{"formula": "dissociation of gas-phase CH2CN⁺ into CH2C⁺ and N", "case": "parent molecule: cyanomethyl radical", "xc": "ωB97M-V//ωB97X-D3(BJ)", "remark": "not checked against measurements", "dissociation energy at 0 K [eV]": 7.38}
{"formula": "loss of neutral CH from HCNH⁻ to form NH⁻ in the gas phase", "case": "parent molecule: iminomethyl radical", "xc": "ωB97M-V//ωB97X-D3(BJ)", "remark": "not checked against measurements", "dissociation energy at 0 K [eV]": 7.09}
{"formula": "gas-phase dissociation TiF(NMe2)⁻ → TiF + NMe2⁻", "xc": "ωB97M-V//ωB97X-D3(BJ)", "remark": "not checked against measurements", "dissociation energy at 0 K [eV]": 3.62}
{"formula": "the gas-phase dissociation PEt2⁻ → PEt⁻ + C2H5", "xc": "ωB97M-V//ωB97X-D3(BJ)", "remark": "not checked against measurements", "dissociation energy at 0 K [eV]": 2.84}
{"formula": "MoO2ClI⁻(g) → MoO2I⁻(g) + Cl(g)", "xc": "ωB97M-V//ωB97X-D3(BJ)", "remark": "not checked against measurements", "dissociation energy at 0 K [eV]": 4.25}
{"formula": "loss of F⁺ from gas-phase HfF2(OH)2⁺ leaving neutral HfF(OH)2", "xc": "ωB97M-V//ωB97X-D3(BJ)", "remark": "not checked against measurements", "dissociation energy at 0 K [eV]": 12.95}
{"formula": "reaction Fe(PF3)⁺(g) → Fe⁺(g) + PF3(g)", "xc": "ωB97M-V//ωB97X-D3(BJ)", "remark": "not checked against measurements; a ground state's spin is unsure", "dissociation energy at 0 K [eV]": 1.55}
{"formula": "loss of neutral SiH3 from Hf(SiH3)4⁻ to form Hf(SiH3)3⁻ in the gas phase", "xc": "ωB97M-V//ωB97X-D3(BJ)", "remark": "not checked against measurements; a ground state's spin is unsure; spin-contaminated", "dissociation energy at 0 K [eV]": 3.14}